Q: What does optB88-vdW give for CsBaI3 in Cmcm?
A: The computed band gap Eg is 4.0 eV.

Task: estimate the hybrid DFT (HSE06) result for BaAg2SnSe3Te in P1.
Answer: computed band gap Eg 1.1 eV

Task: estimate the optPBE-vdW result for gallium indium aluminum nitride (GaIn3AlN5) in #160 (uniaxial strain ∥ [11-20]: -0.75%).
Answer: computed band gap Eg 0.2 eV

Task: estimate the DFT (LDA) result for C3Se8 in #2 (pressure: 0.5 GPa).
Answer: computed band gap Eg 0.9 eV

Task: estimate the DFT-PBEsol result for calcium scandium palladium arsenide (CaScPd2As2) in #164.
Answer: computed band gap Eg 0.0 eV

Q: What does hybrid DFT (HSE06) give for calcium copper oxide (Ca4CuO5) in #87?
A: The computed band gap Eg is 2.3 eV.

Task: estimate the N12-SX result for C4H4N8O2 in #14 (pressure: 6 GPa).
Answer: computed band gap Eg 3.1 eV

Q: What does PBEsol+DMFT give for chromium titanium tantalum carbide (CrTiTaC3) in #44?
A: The computed band gap Eg is 0.0 eV.